Simulation summary

formula & symmetry & case & method & remark & result \\
\hline
amorphous In-Ga-Zn oxide (In:Ga:Zn = 2:3:1) & - & random atom, defect-free & HSE06 ΔSCF on r2SCAN geometries & not checked against measurements; a learned potential made the glass & core-level O 1s binding-energy shift (relative to its element's mean in the defect-free film, mean over the 3 sites where it's bonded to 1 In, 1 Ga and 1 Zn) 0.09 eV; core-level Zn 2p binding-energy shift (relative to its element's mean in the defect-free film, mean over 16 sites) 0.11 eV; core-level Zn 2p binding-energy shift (relative to its element's mean in the defect-free film, lowest of 16 sites) -0.20 eV; core-level Zn 2p binding-energy shift (relative to its element's mean in the defect-free film, highest of 16 sites) 0.42 eV; scatter (1σ) of the core-level Zn 2p binding-energy shift (over 16 sites) 0.17 eV; core-level Zn 2p binding-energy shift (relative to its element's mean in the defect-free film, mean over the 12 sites where it's bonded to 4 O) 0.11 eV \\
all-amorphous HfO2-on-In3GaZn2O8 stack & - & O atom (bonded to 1 H at 0.99 Å, 1 Zn at 2.13 Å, 1 Hf at 2.20 Å and 1 In at 2.37 Å; bonded to the added H; 0.6 Å into the amorphous In3GaZn2O8 from the interface) at an O vacancy with added H (charge +3; 1.1 Å into the amorphous In3GaZn2O8 from the interface) in a stack & r2SCAN ΔSCF on HSE06 geometries & atoms' shifts narrowly missed their lab check; one small model of the interface; includes a wider rearrangement of the stack; atoms move off their sites; the passivant doesn't stay bonded at the defect & core-level O 1s binding-energy shift (relative to the same atom without the defect) 1.82 eV \\
alpha-aluminum(III) oxide & R-3c & nearest-neighbor C_Al–Cl_O pair, charge 0, atom: O with 1 C at 1.39 Å and 2 Al at 1.88 to 2.15 Å, 1.4 Å from the defect & r2SCAN ΔSCF & such values missed their lab check & core-level O 1s binding-energy shift (relative to the perfect crystal) 1.37 eV; initial-state part of the O 1s shift (relative to the perfect crystal) 1.66 eV; final-state (screening) part of the O 1s shift (relative to the perfect crystal) -0.29 eV \\
a-Al2O3/bixbyite In2O3(001) & - & O atom (bonded to 1 H at 0.98 Å and 3 In at 2.27 to 2.30 Å; bonded to the added H; 2.8 Å into the bixbyite In2O3 from the interface) at Hf on In's site with added H (charge +2; 3.6 Å into the bixbyite In2O3 from the interface) in a stack & r2SCAN ΔSCF on HSE06 geometries & atoms' shifts narrowly missed their lab check; one small model of the interface & core-level O 1s binding-energy shift (relative to the same atom without the defect) 2.49 eV \\
bare (111)-oriented palladium surface & - & O atom (in O2; bonded to O, and to 2 Pd of the surface) of reacted O3 (split into O2 (on Pd) and O (on Pd)), at a coverage of 0.95/nm² & PBEsol ΔSCF on r2SCAN+rVV10 geometries & not checked against measurements; other products may be lower & core-level O 1s binding-energy shift (relative to O bonded to 2 O in gaseous O3, after adding the adsorbate-free surface's work function) -10.44 eV \\
amorphous mixed oxide of indium, gallium and zinc in the atomic proportions 1:1:2 & - & O atom (of those within 4 Å) whose 1s level changes most at an O vacancy (charge +2) & r2SCAN ΔSCF & not checked against measurements; a learned potential made the glass; without the cell's charged background, about 0.2 eV higher per unit of positive charge; some sites aren't minima in HSE06; most sites include a lasting rearrangement of the glass & core-level O 1s binding-energy shift (relative to its element's mean in the defect-free film, mean over the 3 sites where it's bonded to 1 In, 1 Ga and 1 Zn) 0.54 eV \\
hydroxylated (001) surface of anatase TiO2 with 4.7 terminal OH groups per nm² & - & O atom (in ClMoO2; bonded to Mo; accepting an H bond from O) of the adsorbed product of the step O-H* + MoO2Cl2 → O-MoO2Cl* + HCl, at a coverage of 0.78/nm² & r2SCAN ΔSCF on r2SCAN+rVV10 geometries & its lab check passed, but had no case like this; the real surface's full reconstruction is left out; the product may have lower forms & core-level O 1s binding-energy shift (relative to the substrate's own line) 1.09 eV; initial-state part of the O 1s shift (relative to the substrate's own line) 0.83 eV; final-state (screening) part of the O 1s shift (relative to the substrate's own line) 0.26 eV \\
SiO2/Si0.75Ge0.25(001) system with the in-plane lattice parameter fixed to that of Si & - & O atom (bonded to 2 Si at 1.62 to 1.65 Å with an angle of 132°; 3.1 Å from the defect's centre; 1.5 Å into the amorphous SiO2 from the interface) at a Si dangling bond (backed by two Si and one Ge, a centre of the Pb family) (charge 0; spin moment 1 μB; 0.9 Å into the Si0.75Ge0.25 from the interface) in a stack & HSE06 ΔSCF & atoms' shifts narrowly missed their lab check; one small model of the interface; the alloy is an ordered stand-in; the mean of any spin-split line & core-level O 1s binding-energy shift (relative to the mean line inside the amorphous SiO2 without the defect) -0.84 eV \\